suspended 8-cation-layer-thick TiO2 membrane cut parallel to the (100) plane of anatase (I41/amd), 2×1 cell, on both faces each of 2 O replaced by 2 Cl, 72 Å² cell / PBEsol on r2SCAN+rVV10 geometries (remark: not checked against measurements; these methods wrongly put other TiO2 phases below rutile) / energy relative to the bulk rutile (P42/mnm) phase and free HCl and H2O at 0 K: 5.0 meV per cation / energy of the crystal that it was cut from relative to the bulk rutile (P42/mnm) phase: -63.4 meV per cation